Computed values

r²SCAN predicts that SnTa2Zr (Cmcm, #63) has a density of electronic states at εF of 0.59 per eV per atom.

When SnCdSCl2 (orthorhombic) is measured, the band gap is 2.87 eV. HSE06 predicts that SnCdSCl2 (Cmcm, #63) has a calculated bandgap of 3.31 eV.

r²SCAN+rVV10 predicts that C5H4N4O (C2/c, #15) has a 2p orbital population per N atom (occupied states) of 3.2 and a centroid of the occupied N 2p PDOS (E_VBM = 0) of -4.55 eV.

r²SCAN+U gives lithium hexafluoromanganate(IV) (P-3m1, #164) an average QTAIM atomic volume of Li of 2.9 Å3, an average QTAIM atomic volume of Mn of 6.2 Å3 and an average QTAIM atomic volume of F of 13.1 Å3.

r²SCAN+rVV10 predicts that CrPHS (R3m, #160) has a conduction-band density-of-states effective mass of 4.6 m0, an effective density of states in the conduction band at 300 K of 2.5e+20 per cm³, an energy separation between the two lowest conduction bands of 0.75 eV, a hole mass of 1.4 m0, a mdh* of 3.6 m0 and an effective density of states in the valence band at 300 K of 1.7e+20 per cm³.

r²SCAN+U gives MnVO4·H2O (C2/c) an O–H nearest-neighbor distance of 0.98 Å, a V–O nearest-neighbor distance of 1.70 Å and a Mn–O nearest-neighbor distance of 1.89 Å.

r²SCAN predicts that Rh2TiZr (Cmcm, #63) has a formation energy from the elements of -0.87 eV per atom.

r²SCAN+rVV10 gives Cu2Pt(NH3)2(CN)6 (P-3m1) an energy above the hull (EAH) of 263 meV per atom, a cohesion energy of 4.83 eV per atom, a crystallographic density Dx of 2.88 g cm⁻³ and a formation energy per atom including spin-orbit coupling of 0.086 eV per atom.

r²SCAN predicts that ZrPdCuAl (P-6m2) has an absolute value of eQV_zz/h at the copper nucleus of 4.71 MHz, a highest nuclear quadrupole resonance frequency of copper of 2.35 MHz, a main component Vzz of the EFG tensor at Al of 3.51 ×10²¹ V/m², a (Vxx − Vyy)/Vzz at the Al site of 0.00, an absolute value of eQV_zz/h at the aluminum nucleus of 12.4 MHz and a highest nuclear quadrupole resonance frequency of aluminum of 3.73 MHz.

r²SCAN predicts that La2MgIn (P4/mmm) (remark: metallic, and in good metals electrons carry most of the heat) has a K/μ of 2.02, a compressional wave velocity of 3.57 km/s, a transverse sound velocity of 1.95 km/s, a mean sound velocity vm of 2.17 km/s, a T_Debye of 205 K and a minimum lattice thermal conductivity of 0.42 W/m·K.

r²SCAN gives CsCl-type GaRu a position of the reflectivity dip of 610 nm and a reflectance R(λ_dip) of 23 %.

r²SCAN gives PbPdLa (P-62m, #189) an average Bader charge of La of 1.45 e, an average Bader charge of Pd of -1.04 e and an average Bader charge of Pb of -0.42 e.